Calculated properties

Crystal	Space group	System	Method	Remark	On-site force constant of W (softest direction) [eV/Å²]	On-site force constant of W (intermediate direction) [eV/Å²]	On-site force constant of W (stiffest direction) [eV/Å²]
rhombohedral indium gallium zinc oxide	R3m	W substitutional on Zn, ordered host, defect in charge state +4	GGA-PBEsol	its small supercell probably lowers the symmetry	44.1	61.1	61.2